Simulation summary

| crystal | symmetry | case | functional | remark | conduction band minimum below the vacuum level [eV] |
|---|---|---|---|---|---|
| monoclinic potassium dichloroiodate | C2/c, #15 | (001) surface plane, t$_{film}$ = 13.0 Å | sX-LDA | - | 3.92 |
| monoclinic AcHO$_{2}$ | P2$_{1}$/m, #11 | (100) surface plane, t$_{film}$ = 4.3 Å | r2SCAN+D3(BJ)-ATM | - | 1.19 |
| KIrF6 | - | (11-20) film, about 8 Å thick (on the ordered crystal's own axes), with Br for the outermost F | r²SCAN | doubtful: the cells may be in different spin or electronic states, so their differences needn't come from the stated change | 5.79 |
| orthorhombic YLuS$_{3}$ | Cmcm, #63 | (110) surface plane, t$_{film}$ = 10.7 Å | mBEEF | - | 4.33 |
| monoclinic InAl$_{3}$P$_{2}$As$_{2}$ | Cm, #8 | (010) surface plane, t$_{film}$ = 8.0 Å | HSE06 | - | 3.97 |
| monoclinic In$_{2}$SSe$_{2}$ | C2/m, #12 | sheet, 1-layer | LDA | - | 4.82 |
| monoclinic K$_{2}$SCl$_{6}$ | C2/m, #12 | (110) surface plane, t$_{film}$ = 11.1 Å | HSE06 | - | 3.66 |
| monoclinic InHBr | C2/m, #12 | (001) surface plane, t$_{film}$ = 17.9 Å | PBEsol | - | 3.02 |
| MgCdHg2Te4 | R3m | (11-20) surface, 9.2 Å film | PBEsol | - | 4.07 |
| orthorhombic Y$_{3}$Sc$_{2}$InN$_{6}$ | Cmmm, #65 | (010) surface plane, t$_{film}$ = 14.2 Å | HSEsol | - | 2.68 |
| trigonal NaAg$_{2}$TlSe$_{2}$ | P$\bar{3}$m1, #164 | (11$\bar{2}$0) surface plane, t$_{film}$ = 6.7 Å | MS1 | - | 3.85 |
| tetragonal BaMg$_{2}$As$_{2}$ | I4/mmm, #139 | (100) surface plane, t$_{film}$ = 17.2 Å | LAK | - | 3.26 |
| monoclinic CdHg$_{2}$Te$_{3}$ | Cc, #9 | (010) surface plane, t$_{film}$ = 20.7 Å | HSE06 | - | 4.41 |
| La2OS2 | Cmc21 | (010) surface, 22.9 Å film | HSE06 | - | 2.44 |
| NaLiTe | Pnma | (010) surface, 9.1 Å film | r²SCAN | - | 2.10 |
| orthorhombic BaZnCl$_{4}$ | Pbcn, #60 | (001) surface plane, t$_{film}$ = 3.4 Å | PBEsol | - | 2.63 |
| tetragonal Pb$_{3}$SnS$_{2}$Se$_{2}$ | P4/mmm, #123 | (110) surface plane, t$_{film}$ = 14.9 Å | rSCAN | - | 3.66 |
| tetragonal Cu$_{2}$CdSiS$_{4}$ | I$\bar{4}$2m, #121 | (100) surface plane, t$_{film}$ = 8.1 Å | PBEsol | - | 5.18 |
| trigonal strontium metatantalate | P$\bar{3}$1m, #162 | (11$\bar{2}$0) surface plane, t$_{film}$ = 5.3 Å | r2SCAN+D3(BJ)-ATM | - | 2.03 |
| NaSnBr3 | - | Cl substituting for Br (next to 3 Na and 3 Sn) in a sheet, 1 in 12 | LDA | - | 4.35 |
| BaCdAsF | P4/nmm | (100) surface, 10.9 Å film | LDA | - | 3.02 |
| tetragonal MgZrN$_{2}$ | I4$_{1}$/amd, #141 | (101) surface plane, t$_{film}$ = 8.0 Å | LDA | - | 3.04 |
| Sr$_{2}$SeBr$_{2}$ | - | tellurium substituting for bromine in a sheet, 1 in every 14 substituted | LDA | doubtful | 6.17 |
| monoclinic ordered InCl$_{0.6}$I$_{0.4}$ | C2/m, #12 | (100) surface plane, t$_{film}$ = 12.7 Å | r²SCAN | - | 3.13 |
| monoclinic LuH$_{2}$O$_{2}$Cl | P2$_{1}$/m, #11 | (010) surface plane, t$_{film}$ = 6.9 Å | optB88-vdW | - | 2.75 |
| tetragonal KGdTe$_{4}$ | P4/nbm, #125 | (100) surface plane, t$_{film}$ = 10.1 Å | HSE12s | - | 3.67 |
| rhombohedral Cd$_{2}$Zn$_{2}$S$_{3}$Se | R3m, #160 | (11$\bar{2}$0) surface plane, t$_{film}$ = 6.0 Å | r2SCAN+D4 | - | 3.76 |
| trigonal potassium chromium disulfide | P$\bar{3}$m1, #164 | (10$\bar{1}$0) surface plane, t$_{film}$ = 12.4 Å | SCAN+rVV10 | - | 2.96 |
| trigonal Pb$_{5}$SnS$_{4}$Se$_{2}$ | P$\bar{3}$m1, #164 | (10$\bar{1}$0) surface plane, t$_{film}$ = 3.6 Å | PBEsol | - | 3.88 |
| Ga3AlBAs5 | Imm2 | (100) surface, 3.8 Å film | r²SCAN | - | 3.83 |
| KNa2P | Fm-3m | (110) surface, 5.1 Å film | PBEsol | - | 2.14 |
| monoclinic indium(III) telluride | C2/m, #12 | sheet, 2 ML | LDA | - | 4.43 |